Calculated properties

Compound	Symmetry	System	Functional	Theoretical band gap Eg [eV]	observed
Ir2MgSi	P4/mmm	-	DFT-r2SCAN	0.00	-
HfSi53	F-43m	-	DFT-HSE06	1.21	-
Zn12Ni5Sr2	R-3m	-	DFT-r2SCAN	0.00	-
SrZnSe2O6	P2_1/c	-	DD-r²SCANH with spin-orbit coupling	7.55	-
Pt8Sr8Te9O47	P1	no spin	r²SCANh	2.63	-
SnCu2BaSe4	Ama2	-	DFT-HSE06	1.53	band gap 1.72 eV (orthorhombic)
AuBi7Ge8Te20	Cm	-	DFT-HSE06	0.42	-
zinc blende Sn0.5Ge0.5	-	-	DFT-r2SCAN	0.00	-
LaCu4	I-4m2	-	DFT-PBEsol	0.00	-
Pb2TeO5	C2/c	-	DD-r²SCANH with spin-orbit coupling	3.92	-
Bi4Au3Y3	I-43d	-	DFT-HSE06	0.71	-
CaSr35Ba18O54	P1	-	DFT-HSE06	4.15	-